Simulation summary

* V_O near the m-ZrO₂(001)/a-SiO₂ interface, 1.8 Å into the monoclinic ZrO2 from interface 2, at a site bonded to 3 Zr: DFT (r2SCAN) (remark: one site in one model; one charge is only metastable; the same calculation in HSE06 missed its lab check) thermodynamic transition level ε(0/-1) referenced to the valence band maximum of monoclinic ZrO₂ 4.36 eV